Calculated properties

[r2SCAN] VNiGe (space group Pnma): enthalpy of formation = -0.4 eV per atom
[G0W0 from HSE06] monoclinic Ti3FeKO8 (space group No. 8): spin-conserving E_g^dir (G0W0/HSE06) = 4.46 eV, splitting between majority- and minority-spin conduction band edges in HSE06-based G0W0 = 0.00 eV, G0W0 quasiparticle band gap with an HSE06 starting point = 4.46 eV, splitting between majority- and minority-spin valence band edges in HSE06-based G0W0 = 0.00 eV
[HSE06] rhombohedral PbTiB2O6 (space group No. 148): calculated band-gap energy = 3.9 eV
[the RPA on formation and cohesion (on r2SCAN's orbitals)] layered hexagonal MoMgN2: formation energy E_f at the RPA level = -0.96 eV per atom, atomisation energy per atom within the random phase approximation (RPA) = 5.27 eV per atom
[r2SCAN+DMFT at 600 K with a fixed double counting, paramagnetic] orthorhombic NiVSi (space group No. 62), double counting: fixed, bands: r2scan, kelvin: 600: charge gap of the paramagnetic DMFT solution = 0.0 eV, DFT+DMFT mass enhancement factor = 1.36, coefficient of the T-linear electronic heat capacity per formula unit in DMFT = 7.3 mJ/(mol K²), maximum persistent local magnetic moment along one axis in the paramagnetic state (DMFT) = 0.35 μB, largest equal-time local moment along one axis in DMFT = 1.91 μB
[r2SCAN+U] Cu3MgV4O14 (space group P1) (remark: the magnetic order is undecided): largest atomic magnetic moment = 0.73 μB, saturation magnetization = 0.04 T, energy gain of the FM state over the most stable alternative spin configuration = -5 meV per magnetic atom
[HSE06] orthorhombic sodium octahydrotriborate (NaB3H8) (space group No. 31): calculated band-gap energy = 6.9 eV
[r2SCAN+U+rVV10] nchwaningite (Mn2SiO3(OH)2·H2O): largest atomic magnetic moment = 4.21 μB, saturation magnetization = 0.00 T, energy gain of the FM state over the most stable alternative spin configuration = -18 meV per magnetic atom
[r2SCAN] Ti2Mn4Al3 (space group P-3m1), no spin: modulus of rigidity = 75.6 GPa, Young's modulus (Y) = 199 GPa
[PBEsol] tetragonal CeSrH4 (space group No. 123): calculated band-gap energy = 0.0 eV
[r2SCAN] TiSb12O20 (space group I23): enthalpy of formation = -1.5 eV per atom
[r2SCAN+U] Mg2MnF6 (space group P42/mnm) (remark: the magnetic order is undecided): largest atomic magnetic moment = 4.25 μB, saturation magnetization = 0.56 T, energy gain of the FM state over the most stable alternative spin configuration = 0.0 meV per magnetic atom